DFT results

Calculations on C8H6Br4 (P2_1/c) with r2SCAN+rVV10 yield an average net Bader charge per C atom of -0.01 e, an average net Bader charge per H atom of 0.10 e and an average net Bader charge per Br atom of -0.11 e. Calculations on Ta2Te3Se (P-6m2) with r2SCAN+rVV10 yield a saturation magnetization of 0.11 T and a spin polarisation P(EF) of -21 %. With r2SCAN meta-GGA, we obtain for Ni6Rh5Pt (Immm) a dNN(Ni–Rh) of 2.57 angstrom and a dNN(Ni–Pt) of 2.60 angstrom. Calculations on K3SiTe3 (C2/m) with r2SCAN+rVV10 yield a G of 10.6 GPa, an E of 26.4 GPa, a ν of 0.25, a theoretical density of 3.43 g/cm³, a bulk modulus of elasticity of 17.3 GPa and a universal elastic anisotropy (AU) of 0.64. In experiments on it, the density is 3.37 g/cm³ (monoclinic, calculated from X-ray cell). With r2SCAN meta-GGA, we obtain for Tm2NiAs2 (P6_3/mmc) a (ρλ)_max (worst transport axis) of 63.0 ×10⁻¹⁶ Ω m². Calculations on Zn2MnSiO4(OH)2 (P21/c) with r2SCAN+U yield a G of 37.2 GPa, an E of 97.5 GPa, a ν of 0.31, a theoretical density of 4.09 g/cm³, a bulk modulus of elasticity of 80.8 GPa and a universal elastic anisotropy (AU) of 0.39. In experiments on it, the density is 4.07 g/cm³ (hodgkinsonite, calculated from X-ray cell). Calculations on Sc3SiTe2 (C2/m) with r2SCAN meta-GGA yield a dNN(Sc–Si) of 2.70 angstrom and a dNN(Sc–Te) of 2.88 angstrom. Calculations on CaCe3P4 (Cmmm) with r2SCAN meta-GGA yield a mean atoms-in-molecules (AIM) basin volume for Ca of 14.1 Å³, a mean atoms-in-molecules (AIM) basin volume for Ce of 20.6 Å³ and a mean atoms-in-molecules (AIM) basin volume for P of 32.0 Å³. With r2SCAN+U, we obtain for Ca2TaWO6 (P2_1/m) a Ta 5d orbital occupancy per atom of 2.4, a Ta 5d-band center vs. VBM (occupied states) of -6.21 eV, a W 5d orbital occupancy per atom of 4.0, a W 5d-band center vs. VBM (occupied states) of -3.08 eV, an O 2p orbital occupancy per atom of 5.1 and an O 2p-band center vs. VBM (occupied states) of -4.75 eV. Calculations on Pd5SnSe (P4/mmm) with r2SCAN meta-GGA yield an electronic density of states N(EF) with SO coupling of 0.67 per eV per atom. Calculations on Ba2PdAu3Ge4 (P-4m2) with r2SCAN meta-GGA yield a DOS at the Fermi level of 0.49 per eV per atom. Calculations on Hf4CuP (P4/mcc) with r2SCAN meta-GGA yield a (ρλ)_max (worst transport axis) of 19.5 ×10⁻¹⁶ Ω m². Calculations on C25H24AgN8O3P (P1) with HSE06 hybrid DFT yield a calculated minimum direct band gap of 4.52 eV and a calculated band gap in the presence of spin-orbit coupling of 4.48 eV. Calculations on Au5Bi4 (I4/mmm) with r2SCAN meta-GGA yield an Au 5d projected DOS at the Fermi level (states/eV per Au atom) of 0.070, a Bi 6s projected DOS at the Fermi level (states/eV per Bi atom) of 0.018 and a Bi 6p projected DOS at the Fermi level (states/eV per Bi atom) of 0.46. Calculations on RbMnOsO6 (P312) with r2SCAN meta-GGA yield a cohesive energy Ec including the spin-orbit interaction of 4.74 eV atom⁻¹. With r2SCAN+rVV10, we obtain for C10H8F3LiN4O (P-1) a H 1s orbital occupancy per atom of 0.7, a H 1s-band center vs. VBM (occupied states) of -4.31 eV, a F 2p orbital occupancy per atom of 5.1 and a F 2p-band center vs. VBM (occupied states) of -5.77 eV.